Computed values

Ta3Nb2W (space group Cmmm)
functional: r2SCAN meta-GGA
mean bond length at the Ta site for 8-fold coordination: 2.839 Å

In3Ga2N4As (space group R3m), +1.5% uniaxial strain along [0001]
functional: r2SCAN meta-GGA
average lateral strain: -0.354 %